Simulation summary

Crystal & Space group & Case & Theory & Result & observed \\
\hline
Ga$_{2}$NP(1 0 0) & Pmn2$_{1}$, orthorhombic & 7.0 Å thick film & PBE+D4 & ionization potential 5.58 eV & - \\
HfSeTe & P3m1, trigonal & - & PBE+D3(BJ) & average volume per atom 26.5 A^3/atom & - \\
AlB$_{2}$N$_{3}$(11$\bar{2}$0) & P3m1, trigonal & 8.2 Å thick film & PBEsol & E$_{vac}$ − E$_{CBM}$ 3.07 eV & - \\
hexagonal close-packed Pb(0001) & - & 8.8 Å thick film & LDA (VWN) & electronic density of states near the Fermi level (within about 0.2 eV) 0.936 states/eV per atom & - \\
orthorhombic Ba6GeI4Si(010) slab & Fdd2 & d_slab = 10.7 Å & PW91 & E$_{vac}$ − E$_{CBM}$ 1.31 eV & - \\
Sn3PbTe4 & Pm-3m & neutral Pb vacancy, 32-atom cell & PBE & computed energy of the lowest unoccupied state relative to the highest occupied state 0.000 eV & - \\
NiBr$_{2}$ & R$\bar{3}$m, rhombohedral & - & MACE-MPA-0+D3(BJ) (machine-learned potential) & E$_{f}$ -0.62 eV atom⁻¹ & formation enthalpy = -51.8 kcal/mol (CdCl2 type, 298 K) \\
hexagonal Rb$_{3}$Sb & - & Se at the Sb position, 1 of 6 replaced & PBEsol & energy of substitution -1.09 eV & - \\
tetragonal perovskite SrHfO$_{3}$(1 0 0) & - & 11.4 Å thick film & PBEsol & surface energy 1.32 J m-2 & - \\
ordered Hg$_{0.5}$Mg$_{0.5}$Te(11$\bar{2}$0) & R3m, rhombohedral & 6.9 Å thick film & PBEsol & ionization potential 5.25 eV & - \\
rutile VO$_{2}$ & - & - & HSEsol & magnetic moment per atom 0.33 μ_B/atom & - \\
delafossite AgAlO$_{2}$(11$\bar{2}$0) & R$\bar{3}$m, rhombohedral & 7.3 Å thick film & PBE & ionization potential 5.21 eV & - \\
cubic SrF$_{2}$ & - & neutral Li in an interstitial position, 24 atoms/cell & r2SCAN & maximum host-atom displacement Δr$_{max}$ 0.155 Å & - \\
NaLi$_{7}$B$_{4}$O$_{10}$ & P1, triclinic & - & MACE-MPA-0 (machine-learned potential) & average volume per atom 9.9 A^3/atom & - \\
Ga$_{3}$PAsSb(11$\bar{2}$0) & P3m1, trigonal & 4.1 Å thick film & PBE & E$_{vac}$ − E$_{CBM}$ 3.72 eV & - \\
LiGe(1 1 0) & I4$_{1}$/a, tetragonal & 7.0 Å thick film & PBEsol & WF 3.47 eV & - \\